First-principles data

MgCu2SiS4 (I-42m), (100) surface, 10.8 Å film by DFT-r2SCAN -> surface energy per unit area 1.08 J/m²
Y2CBr2 (R-3m), two-dimensional crystal, 1 layer thick by rVV10 (remark: doubtful) -> directionally averaged hole effective mass (harmonic mean) 0.730 m₀
Zr2Co2Sn (Cmmm) by DFT-PBEsol -> density of states N(E) averaged over approximately EF ± 0.2 eV 0.909 states/eV per atom, G_VRH 49.95 GPa, isotropic Young's modulus in the Voigt–Reuss–Hill (VRH) scheme 133.1 GPa, Poisson's ratio from the Hill-averaged bulk and shear moduli 0.332, longitudinal wave velocity of the polycrystalline aggregate 4.930 km/s, transverse sound velocity vt of the polycrystalline aggregate 2.471 km/s
Ca5Hg3 (Fmmm), Ga(Hg) defect (9-fold site), substitution level 1/12 by r²SCAN+SOC (remark: doubtful: it includes the strain energy of another functional's geometry) -> ΔE_sub 0.38 eV